DFT results

At the HSE06 ΔSCF on r2SCAN+rVV10 geometries level, an N atom (in Cl2H3N2Si; bonded to H, N and Si) of the adsorbed product of the step N-SiCl3* + N2H4 → N-SiCl2(NHNH2)* + HCl (earlier: SiCl4 binds at N-H and loses Cl as HCl) on β-Si3N4(0001) termination carrying 6.0 NH2 + 6.0 NH per nm² (coverage 0.67 per nm²) (remark: not checked against measurements; the product may have lower forms) shows a N 1s binding energy shift relative to N bonded to 2 H and N in gas-phase N2H4 of -2.00 eV.
At the HSE06 ΔSCF on r2SCAN+rVV10 geometries level, an N atom (in C6H19AlN3; bonded to 2 C and Al) of reacted Al(NMe2)3 (turned into C6H19AlN3 (with H from the slab, on Hf and O)) on a-HfO2 with OH coverage of 6.7 nm⁻² (coverage 0.84 per nm²) (remark: not checked against measurements; one small patch, and a learned potential made the glass; other products may be lower) shows a ΔE_B(N 1s) relative to N bonded to 2 C and Al in Al(NMe2)3(g) of -0.17 eV.
At the HSE06 ΔSCF on r2SCAN geometries level, Be incorporated on the B sublattice next to Be incorporated on the B sublattice in B1 N1 in #216 (charge 0, atom: N with 3 B at 1.52 to 1.54 Å and 1 Be at 1.62 Å, 1.6 Å from the defect) (remark: such values missed their lab check; the ground state's spin is unsure; less sure, as charge may have moved towards the hole) shows a N 1s XPS chemical shift relative to the defect-free host of -1.18 eV.
At the PBEsol ΔSCF on r2SCAN+rVV10 geometries level, an N atom (bonded to 2 C and Hf; one of 2 alike) of intact adsorbed Hf(NMe2)4 on hydroxylated anatase TiO2(001) surface (4.7 terminal OH/nm²) (coverage 0.78 per nm²) (remark: not checked against measurements; the real surface's full reconstruction is left out; at best metastable, as a reacted form is lower) shows a core-level shift (CLS) of N 1s referenced to the N atom with 2 C and one Hf as nearest neighbors in an isolated Hf(NMe2)4 molecule of -0.05 eV.
At the r2SCAN ΔSCF on HSE06 geometries level, an N atom (bonded to 1 Si at 1.77 Å and 3 Ga at 1.94 to 2.00 Å; bonded to the added Si; 1.5 Å into the GaN from the interface at the Ga face (0001) of GaN) at a Ga dangling bond (backed by three N) with Si in place of the Ga (charge +1; spin moment 1 μB; 0.8 Å into the GaN from the interface at the Ga face (0001) of GaN) in a stack of GaN capped with SiO2 on its polar surfaces (remark: atoms' shifts narrowly missed their lab check; one small model of the interface; the mean of any spin-split line) shows a N 1s core-level shift (CLS) from the mean binding energy inside the GaN in the absence of the defect of 0.64 eV.
According to PBEsol ΔSCF on r2SCAN geometries, Sc incorporated on the Al sublattice next to Be incorporated on the Al sublattice in wurtzite AlN in #186 (charge -1, atom: N with 1 Be at 1.78 Å, 2 Al at 1.84 Å and 1 Sc at 2.01 Å, 1.8 Å from the defect) (remark: such values missed their lab check) has a N 1s XPS chemical shift relative to the defect-free host of -1.28 eV.
At the PBEsol ΔSCF on r2SCAN geometries level, F incorporated on the N sublattice next to Be incorporated on the Ga sublattice in wurtzite GaN (charge -1, atom: N with 1 Be at 1.75 Å and 3 Ga at 1.91 to 1.95 Å, 1.8 Å from the defect) (remark: such values missed their lab check) shows a N 1s XPS chemical shift relative to the defect-free host of -0.79 eV.
According to r2SCAN ΔSCF, Ti incorporated on the In sublattice next to N incorporated on the O sublattice in bixbyite In2O3 (charge +2, on the In site with 6 O at 2.13 to 2.23 Å, atom: N with 1 O at 1.51 Å, 1 Ti at 1.93 Å and 2 In at 2.36 Å, part of the defect) (remark: such values missed their lab check) has a N 1s XPS chemical shift vs. N on the O site (q = -1) of 3.64 eV, a N 1s initial-state CLS vs. N_O (q = -1) of 3.30 eV and a N 1s XPS shift due to final-state effects (referenced to nitrogen substituting for oxygen in the -1 charge state) of 0.34 eV.